[r2SCAN meta-GGA] PuIn (No. 123): unscreened plasma energy of free electrons = 2.35 eV, least unscreened plasma energy over polarisations = 1.67 eV, lowest plasmon = 12.36 eV, plasmonic quality −ε1/ε2 at 633 nm = 0.12, sunlight absorbed by an opaque piece = 39 %, daylight through a 10 nm film = 22 %
[r2SCAN meta-GGA] Mn2TaSi (Fm-3m): interband ε2 (3 eV) = 32, interband ε2 (5 eV) = 12
[r2SCAN+rVV10] Fr2PuO2Cl4 (No. 12): volume = 29.5 Å³ per atom
[r2SCAN shifted to the HSE06 gap] Fr2NaCmF6 (No. 225): onset of direct absorption at 10 per μm = 7.86 eV, direct absorption at 589 nm = 0.00 per μm, efficiency of an ideal solar cell 0.5 μm thick by direct absorption = 0.0 %
[r2SCAN meta-GGA] RhPd2In3 (No. 123): electrons per atom (filled shells, Rh 4d) = 8.5, band centre from the Fermi level (filled shells, Rh 4d) = -2.52 eV, electrons per atom (filled shells, Pd 4d) = 9.4, band centre from the Fermi level (filled shells, Pd 4d) = -3.39 eV, electrons per atom (filled shells, In 5s) = 1.0, band centre from the Fermi level (filled shells, In 5s) = -6.94 eV
[r2SCAN meta-GGA] TiWRh6 (No. 187): bulk modulus = 283 GPa
[r2SCAN meta-GGA] Ba2In3Ga5 (No. 115): interband ε2 (3 eV) = 17, interband ε2 (5 eV) = 4.6
[r2SCAN meta-GGA] Sc5HfAl3 (No. 193): mean Bader basin volume (Sc) = 13.6 Å³, mean Bader basin volume (Hf) = 22.0 Å³, mean Bader basin volume (Al) = 32.7 Å³
[r2SCAN+U] Sr3V2O6 (No. 2): mean Bader basin volume (Sr) = 16.0 Å³, mean Bader basin volume (V) = 8.5 Å³, mean Bader basin volume (O) = 13.5 Å³
[HSE06 hybrid DFT] Pd3Au2Sn (No. 65): calculated band gap = 0.00 eV
[r2SCAN meta-GGA] TlPdInF6 (No. 5): hole mass (along b) = 27 m_e, hole mass (along c) = 34 m_e, hole mass (normal to the bc plane) = 50 m_e
[r2SCAN meta-GGA] Mg6In2Ga (No. 12): plasma frequency = 6.48 eV, rms Fermi velocity = 9.39 ×10⁵ m/s, resistivity times mean free path = 11.7 ×10⁻¹⁶ Ω m², lowest plasma frequency = 5.72 eV, highest plasma frequency = 6.88 eV, resistivity times mean free path along best axis = 10.6 ×10⁻¹⁶ Ω m²